Simulation summary

| formula | symmetry | system | method | remark | surface energy per unit area [J m⁻²] |
|---|---|---|---|---|---|
| Al2CuPd | Fm-3m, no. 225 | (110)-oriented surface, 6.4-Å-thick slab | EAM (force field) | - | 1.21 |
| HgNa2Se2 | I4/mmm, no. 139 | (100)-oriented surface, 10.6-Å-thick slab | GGA-PBEsol | - | 0.39 |
| NbPt2 | Immm | (110) surface, 4.6 Å film | r2SCAN+SOC | doubtful: it includes the strain energy of another functional's geometry | 1.86 |
| Au4Ag3 | Immm | (001) surface, 10.0 Å film | EAM (force field) | - | 1.33 |